| Compound | Space group | Case | Theory | Remark | Midgap formation energy [eV] |
|---|---|---|---|---|---|
| Mg6Se5S | C2/m, monoclinic | V(S), in the growth environment that most promotes this defect | r2SCAN with HSE06 band edges | further charges may be stable | -0.04 |
| AgYTe2 | P-42_1m, tetragonal | Sb(Te), in the growth environment that most promotes this defect | r2SCAN+rVV10 with HSE06 band edges | - | 1.09 |